DFT results

* Y3Si6N11(110) (P4bm), atoms: as cut: HSE06, as a correction to r²SCAN+rVV10 (remark: from the mean of two faces 1.8 eV apart) HSE06 ionization potential 5.71 eV, depth of the HSE06 conduction band minimum below the vacuum level 1.42 eV
* GaZnAsS(100) (Pmm2): HSE06, as a correction to r²SCAN+rVV10 (remark: from the mean of two faces 0.7 eV apart) HSE06 ionization potential 5.35 eV, HSE06 electron affinity of the most stable surface 4.15 eV
* Ga2GeO5(110) (Pnnm): HSE06, as a correction to r²SCAN+rVV10 HSE06 ionization potential 10.23 eV, depth of the HSE06 conduction band minimum below the vacuum level 5.71 eV
* Sc3BO6(021) (Cmc2_1): HSE06, as a correction to r²SCAN+rVV10 HSE06 ionization potential 7.22 eV, HSE06 electron affinity of the most stable surface 1.56 eV
* IrSn3S (C2/c), (111) surface: HSE06, as a correction to r²SCAN+rVV10 HSE06 ionization potential 4.43 eV, depth of the HSE06 conduction band minimum below the vacuum level 4.00 eV
* liberite (BeLi2SiO4), (010) facet: HSE06, as a correction to r²SCAN+rVV10 HSE06 ionization potential 7.90 eV, depth of the HSE06 conduction band minimum below the vacuum level -0.20 eV
* Al4SrO7(31-1) (C2/c): HSE06, as a correction to r²SCAN+rVV10 (remark: about 0.4 eV less on a face of like energy) HSE06 ionization potential 8.05 eV, depth of the HSE06 conduction band minimum below the vacuum level 2.46 eV
* ilmenite-type SnMgO3(11-20) (R-3), against: InP: HSE06, as a correction to r²SCAN HSE06 ionization potential 8.97 eV, depth of the HSE06 conduction band minimum below the vacuum level 4.46 eV